Ti2VO5 (C2/c)
functional: DFT-r2SCAN
largest site-resolved magnetic moment: 1.84 Bohr magnetons
magnetisation μ_0M: 0.00 T
FM stabilisation energy against the most favourable competing order: -3 meV per magnetic atom

AgAl₃As₂Te₂ (P4̄m2, #115)
functional: PBEsol, with HSE06's band energies
relative contribution of acoustic phonons to the resistivity for conduction electrons, to the nearest 5 per cent: 15 %
electron momentum relaxation time: 47 fs
best-axis electron mobility from a full-matrix-element calculation: 280 cm²/Vs
absolute value of the Seebeck coefficient S at n = 10¹⁸ cm⁻³ (n-type, same model): 420 μV K⁻¹
m*_DOS (electrons, HSE06 bands): 0.81 m_e
ab-plane electron mobility μ_e for tetragonal, trigonal or hexagonal symmetry: 280 cm²/Vs

SiSeS (P2₁/c, #14)
functional: optB86b-vdW
average volume per atom: 24.9 Å^3/atom

(001) Zr₂Ni surface (I4/mmm, #139)
functional: DFT-r2SCAN
WF: 4.14 eV

GaAsSe (Pnma), (001) surface
functional: r²SCAN+rVV10
E_surf: 0.16 J/m2

GeTeSe (P2₁/m, #11)
functional: r²SCAN+rVV10
Λ_50 at 300 K (phonon BTE, r2SCAN): 13.9 nm
fractional four-phonon contribution to the inverse lifetime of heat-carrying phonons at 300 K from Boltzmann transport theory at the r2SCAN level: 10.0 %

As4S4 (C2/c), (021) surface
functional: r²SCAN+rVV10
E_surf: 0.18 J/m2

BaLa2ZnO5 (I4/mcm)
functional: r²SCAN, of the electrons alone, at long wavelengths
birefringence: 0.029
refractive index (RI): 2.110